DFT results

- OsMn₅ (space group Amm2, no. 38): r2SCAN V/N 11 Å3/atom
- EuI3 (space group P63/m): PBEsol V/N 37 Å3/atom
- TiV₂Si₂C₅ (space group P3m1, no. 156), +0.5% biaxial strain in the (0001) plane: PBEsol V/N 11 Å3/atom
- NiCoSi₂ (space group P2₁, no. 4): r2SCAN V/N 11 Å3/atom
- SnOsNbLi (space group F4̄3m, no. 216): HSE06 V/N 16 Å3/atom
- Mn₄NbTi₃ (space group C2/m, no. 12): PBEsol V/N 13 Å3/atom
- InBiCa₂S₅ (space group Cmc2₁, no. 36), at 6 GPa: PET-OMat-S (machine-learned potential) V/N 22 Å3/atom
- AlGaCu₂S₄ (space group P1, no. 1): HSE06 V/N 19 Å3/atom
- InCr₂VB₄ (space group Pmmm, no. 47): HSE06 V/N 9 Å3/atom
- W₃NbS₃Se₅ (space group P3m1, no. 156): r²SCAN+D3(BJ) V/N 20 Å3/atom
- Cu₅NiCo₄ (space group P3m1, no. 156): r2SCAN V/N 11 Å3/atom
- Ni₂PtGe₄ (space group R3̄m, no. 166), +2.4% biaxial strain in the (0001) plane: PET-OMat-S (machine-learned potential) V/N 16 Å3/atom